Simulation summary

r²SCANh predicts that Cu16CdGa15Se16S15I in P1 has a calculated band gap of 1.54 eV.

r2SCAN gives Sn2GaBiO8 in Immm a volume of 11.9 Å³ per atom.

r²SCAN+rVV10 gives Cs6SbTe5O11F7 in P-1 a net moment of 0.00 μB per atom.

r²SCAN+rVV10 predicts that VBO4 in Pnma has a calculated band gap of 2.82 eV.

r2SCAN predicts that Ta2Re3Si in P63/mmc has a bulk modulus of 301 GPa.

r²SCAN+U+rVV10 gives the (11-1) surface of CuNO3 in Cc (remark: may be polar) a surface energy of 0.34 J/m².

HSE06 gives chalcopyrite BeSiAs2 in I-42d a volume of 18.9 Å³ per atom.

a learned potential (on structures that it relaxed and DFT didn't) predicts that GaLiO2 in I4_1/amd (ion: H, by: interstitial, directions: 3) has a migration barrier for interstitial H in all three directions, by a learned potential of 0.70 eV.

r²SCAN+rVV10 gives Na3LiBa4Te4F4 in P-42m a volume of 26.5 Å³ per atom.

HSE06 gives VAg3Te4 in P-43m a calculated band gap of 1.19 eV.

PBEsol gives the (210) surface of ThTaN3 in Pmn21 a surface energy of 1.84 J/m².

HSE06 predicts that Ag4SiO4 in P4_2/n has a calculated least direct gap of 2.41 eV and a calculated band gap with spin-orbit coupling of 1.85 eV.

r2SCAN gives the (100) surface of CuP2O6 in C2/c a surface energy of 0.11 J/m².

r²SCAN+U gives WTaO5 in C2/c an energy of formation of -2.63 eV per atom.

r2SCAN gives Ac3Cu4Ge4 in Immm a density of 8.50 g/cm³, an energy above competing phases of 0 meV/atom, a cohesive energy of 4.40 eV/atom and a states at Fermi level of 0.37 per eV per atom.

r2SCAN predicts that IrHf in Cmcm has a volume of 17.7 Å³ per atom.

r2SCAN gives Zn5Sb4O15 in P3c1 a volume of 10.9 Å³ per atom.

r2SCAN predicts that the (010) surface of Al5BeZn5Mg4Li4NaTe20 in P1 has a surface energy of 0.37 J/m².

r2SCAN predicts that MoHf3Sc2N6 in C2/m has an energy of formation of -1.84 eV per atom.

r2SCAN predicts that CoNbP in Pnma has a largest atomic moment of 0.74 μB, a magnetisation of 0.23 T, a size of the spin polarisation at Fermi level of 17 % and a lead of parallel spins over the best other order of 19 meV per magnetic atom.

r²SCAN+rVV10 gives V3KTe3 in P-1 an energy of formation of -0.69 eV per atom.

r2SCAN predicts that GaNa3O3 in P2_1/c has a bulk modulus of 54 GPa.

r2SCAN gives the (112) surface of Pd2SrAs2 in P4/mmm a work function of 3.69 eV.

HSE06 predicts that AlLuSeS2 in R3m has a calculated least direct gap of 3.03 eV and a calculated band gap with spin-orbit coupling of 2.97 eV.

r²SCAN+U gives Ge2VO6 in P42/mnm a largest atomic moment of 0.82 μB, a magnetisation of 0.00 T and a lead of parallel spins over the best other order of -8 meV per magnetic atom.

r2SCAN predicts that Ag8Al7MoF32 in P-1 has a density of 5.04 g/cm³, an energy above competing phases of 56 meV/atom and a cohesive energy of 4.56 eV/atom.

the study of a defect (r²SCAN+rVV10, against HSE06's band edges) predicts that substitutional C on the N site (C_N) in WN18 in P-3 has a defect's formation energy in mid-gap, under the growth that favours it of 0.62 eV.

r²SCAN+rVV10 predicts that Cr8Sr5RbP8 in Amm2 has a net moment of 0.00 μB per atom.

HSE06 predicts that Al2Si2O7 in P2_1/c has a calculated least direct gap of 7.12 eV.

r2SCAN gives Nb4AgLa11O28 in P1 a volume of 14.8 Å³ per atom.

r²SCAN+rVV10 gives interstitial Cu in HgCd2Te3 in Cc a binding energy of one added Cu atom of -1.77 eV, a volume that one added Cu atom takes up of 18.6 Å³ and a change of the cell's net moment with one Cu atom added of 0.00 μB.

DD-RSH-CAM with spin-orbit coupling gives Zr2TeO6 in P2_1/c a calculated excess of the least direct gap over the band gap by DD-RSH-CAM of 0.20 eV.